Computed values

formula & symmetry & functional & electrons per atom (filled shells, Fe 3d) & band centre from the valence band top (filled shells, Fe 3d) [eV] & electrons per atom (filled shells, O 2p) & band centre from the valence band top (filled shells, O 2p) [eV] & electrons per atom (filled shells, H 1s) & band centre from the valence band top (filled shells, H 1s) [eV] \\
\hline
monoclinic ferrous hydroxychloride & No. 12 & r2SCAN+U & 6.2 & -3.51 & 5.2 & -4.92 & 0.3 & -7.56 \\